Simulation summary

HSE06 ΔSCF on r²SCAN geometries run on amorphous InGaZnO4 quenched at 270 K/ps, In atom (with a share of the trapped electrons; neighbours O at 2.19, 2.21, 2.31 and 2.31 Å; nearest metal In at 2.83 Å; 3.45 Å from the defect) at interstitial H (charge -1; as a hydroxyl; nearest metals Ga at 2.5 Å, In at 2.7 Å, Zn at 3.0 Å, In at 3.4 Å and In at 3.5 Å) (remark: not checked against measurements; a learned potential made the glass; it may ionize in a larger cell; metals trap two of the electrons, and in HSE06 such forms are almost never as stable as charge +1; without the cell's charged background, about 0.2 eV higher per unit of positive charge) finished: In 3d binding energy relative to the average for indium in the defect-free film = -0.79 eV